First-principles data

[r²SCAN] MnLiH3 [Pmmn, orthorhombic]: average partial charge on lithium by Bader partitioning = 0.88 e, average partial charge on manganese by Bader partitioning = 0.84 e, average partial charge on hydrogen by Bader partitioning = -0.57 e
[r²SCAN] AlMgCa3 [Pm-3m, cubic]: ε_2^inter(0.5 eV) = 69, ε_2^inter(0.75 eV) = 46, ε_2^inter(1 eV) = 27, ε_2^inter(1.25 eV) = 17, ε_2^inter(1.5 eV) = 15, ε_2^inter(2 eV) = 7.2
[r2SCAN+U+rVV10] MnNiRb2Br6 [Fm-3m, cubic]: saturation magnetization = 0.12 T
[r²SCAN] Mn2Tb [Cmcm, orthorhombic]: per-atom electron population of the occupied Tb(5d) states = 2.5, mean energy of the filled terbium 5d states measured from the Fermi level = -1.62 eV, per-atom electron population of the occupied Mn(3d) states = 5.5, mean energy of the filled manganese 3d states measured from the Fermi level = -3.08 eV